First-principles data

ωB97X-D3(BJ) run on gas-phase reaction between MoOF4 and SiH2Cl2 yielding the addition product Mo(SiH2ClO)ClF4 finished: Si–Cl distance in the product (broken bond) = 3.46 Å, Mayer bond index for the cleaved Si-Cl bond in the product = 0.00, distance between the newly bonded Mo and Cl atoms in the product = 2.29 Å, Mo–Cl Mayer bond order in the product (new bond) = 1.12, distance between the newly bonded Si and O atoms in the product = 1.67 Å, Si–O Mayer bond order in the product (new bond) = 0.93
B3LYP-D4/C-PCM run on intermediate in the aqueous cleavage of the Si-Cl bond of Si(OH)3-Cl by acid hydrolysis with H3O⁺, 3 further explicit waters, etchant at 1 mol/L, associative path; at this point: adduct finished: interatomic distance r(Si-Cl) for the bond to the departing group = 2.308 Å
ωB97X-D3(BJ) run on TS for the gas-phase reaction of SiCl3(CH2CH2CH3) with Si(NH2)3 to give SiCl2(CH2CH2CH3) and SiCl(NH2)3, doublet path; second reactant: a molecular model of a K centre, which is a threefold Si with an unpaired electron; surface modeled: silicon nitride finished: distance between the Si and Cl atoms of the bond being broken = 2.31 Å, Mayer bond index of the breaking Si···Cl bond = 0.68, r(Si–Cl) for the bond being formed = 2.56 Å, MBO of the forming Si–Cl bond = 0.41
B3LYP-D4/C-PCM run on second transition state in the aqueous cleavage of the Si-Cl bond of Si(OSiH3)2(OH)-Cl (a cluster model of SiO2 with leftover Cl) by water, 3 further explicit waters, in pure water, associative path; at this point: Si-Cl breaks and 2 H transfers finished: interatomic distance r(Si-Cl) for the bond to the departing group = 2.549 Å, magnitude of the unstable-mode frequency = 94 cm^-1
ωB97X-D3(BJ) run on product complex of the gas-phase reaction SiCl3(CH2CH2CH3) + Si(OH)(NH2)3 → Si(NH2)3(OSiCl2(CH2CH2CH3)) + HCl, singlet; second reactant: a molecular model of a silanol on nitride; surface modeled: silicon nitride finished: Si–Cl distance (bond broken in the reaction) = 4.50 Å, Mayer bond order for the silicon–chlorine bond that undergoes cleavage in the reaction = 0.00, H–O distance (bond broken in the reaction) = 3.28 Å, Mayer bond order for the hydrogen–oxygen bond that undergoes cleavage in the reaction = 0.00, r_Si–O (bond formed during the reaction) = 1.61 Å, Mayer bond order for the silicon–oxygen bond established in the course of the reaction = 1.23
B3LYP-D4/C-PCM run on intermediate in the aqueous cleavage of the Si-Cl bond of SiCl3-Cl by HF2⁻, 3 further explicit waters, etchant at 1 mol/L, associative path; at this point: adduct finished: interatomic distance r(Si-Cl) for the bond to the departing group = 2.114 Å, interatomic distance between Si and F in the new bond = 1.697 Å, entering group–reaction centre–leaving group bond angle = 89 degrees
ωB97X-D3(BJ) run on the gas-phase reaction SiCl3(CH2CH2CH3) + cyclo[NHSiH2NHSiH2] → SiCl2(CH2CH2CH3)(NHSiH2NHSiH2Cl), second reactant: a molecular model of a silazane ring of two Si; surface modeled: silicon nitride finished: Si–Cl distance in the product (broken bond) = 4.93 Å, Mayer bond index for the cleaved Si-Cl bond in the product = 0.00, distance between the newly bonded Si and N atoms in the product = 1.71 Å, Si–N Mayer bond order in the product (new bond) = 1.19, distance between the newly bonded Si and Cl atoms in the product = 2.07 Å, Si–Cl Mayer bond order in the product (new bond) = 1.10
ωB97X-D3(BJ) run on the reactant complex of the gas-phase reaction MoCl5 + SiH(NH2)3 → MoHCl4 + SiCl(NH2)3, doublet; second reactant: a molecular model of a hydride on nitride; surface modeled: silicon nitride finished: r_Si–Cl (bond formed during the reaction) = 3.23 Å, Mayer bond order for the silicon–chlorine bond established in the course of the reaction = 0.06
B3LYP-D4/C-PCM run on second transition state in the aqueous cleavage of the Si-Cl bond of SiH3-Cl by water (helped by HF), 3 further explicit waters, etchant at 1 mol/L, associative path; at this point: Si-Cl breaks and 4 H transfers finished: interatomic distance r(Si-Cl) for the bond to the departing group = 2.703 Å, magnitude of the unstable-mode frequency = 417 cm^-1
ωB97X-D3(BJ) run on gaseous SiCl(NH2)2⁺, singlet, cation of: diamidochlorosilicon finished: distance between Si and Cl = 1.959 Å, Si(center)–N(ligand) distance = 1.639 Å, ∠Cl–Si–N = 119 degrees, θ_N-Si-N = 122 degrees
ωB97X-D3(BJ) run on the reactant complex of the gas-phase ligand exchange YCl3 + Si2H6 → YHCl2 + SiH3SiH2Cl, singlet finished: r_Si–Cl (bond formed during the reaction) = 3.42 Å, Mayer bond order for the silicon–chlorine bond established in the course of the reaction = 0.04
B3LYP-D4/C-PCM run on transition state in the aqueous cleavage of the Si-Cl bond of Si(OSiH3)3-Cl (a cluster model of SiO2 with leftover Cl) by OH⁻, 3 further explicit waters, etchant at 1 mol/L, direct path with no adduct; at this point: Si-O forms and Si-Cl breaks finished: interatomic distance r(Si-Cl) for the bond to the departing group = 2.127 Å, magnitude of the unstable-mode frequency = 108 cm^-1, bond-forming Si–O distance = 2.588 Å, forming bond–leaving group bond angle = 178 degrees